| formula | symmetry | system | functional | remark | result |
|---|---|---|---|---|---|
| β-Si3N4(0001) with 6.0 NH2 and 6.0 NH per nm² | - | band of the Si-N stretch of NH2 bonded to Hf and Si (the lower in wavenumber of 2 such; 2 modes per cell) at the reacting site before the step N-HfCl2(NH2)* + NH3 → N-HfCl(NH2)2* + HCl (earlier: HfCl4 binds at N-H and loses Cl as HCl, then NH3 replaces the grafted group's Cl with NH2, releasing HCl), 1.5 nm² cell | rev-vdW-DF2 | such values missed their lab check in r2SCAN+rVV10; less sure, as it couples to atoms that were held | intensity-weighted band center in the harmonic approximation 748 1/cm |
| low-cristobalite SiO2(101) (single-silanol coverage: 4.9 nm⁻²) | - | band of the O-H stretch of OH bonded to Si (the higher in wavenumber of 2 such; one mode per cell) at the reacting site after the step O-HfCl3* + Me2NNH2 → O-HfCl2(NHNMe2)* + HCl (earlier: HfCl4 binds at O-H and loses Cl as HCl), 1.6 nm² supercell | PBEsol | such values missed their lab check in r2SCAN+rVV10; the product may have lower forms | ω_harm 3743 1/cm |
| hydroxylated m-HfO2(-111) (2.3 terminal OH and 2.3 μ-OH per nm²) | - | band of the symmetric C-H stretch of CH2 bonded to Al and C (one mode per cell) at the reacting site after the step O-H* + AlEt3 → O-AlEt2* + C2H6, 1.3 nm² supercell | rev-vdW-DF2 | such values missed their lab check in r2SCAN+rVV10; the product may have lower forms | ω_harm 2904 1/cm |
| diamond cubic Si | Fd-3m | Se on Si's site next to interstitial Cl, charge 0, Cs symmetry, local vibrational mode: the only one, mainly a stretch of Si-Cl | r2SCAN | a nearby empty level may soften the modes too much | harmonic vibrational wavenumber 559 1/cm; harmonic vibrational frequency (64-site supercell, single k-point) 557 1/cm; harmonic vibrational wavenumber of the ³⁷Cl-labelled defect (³⁷Cl for ³⁵Cl on the defect's own Cl) 553 1/cm; harmonic vibrational frequency with silicon-30 substituted for silicon-28 at a site 2.05 Å from the defect's chlorine atom 551 1/cm |
| pristine Ru(0001) slab | - | band of the bend of CH bonded to two C and Ru (mixed with the C-C stretch of CH bonded to two C and Ru; the highest in wavenumber of 6 such; 2 modes per cell) at the reacting site before the step C5H5* + H* → CpH (earlier: CpH dissociates at a bond to H), 1.0 nm² supercell | rev-vdW-DF2 | such values missed their lab check in r2SCAN+rVV10 | intensity-weighted band center in the harmonic approximation 1336 1/cm |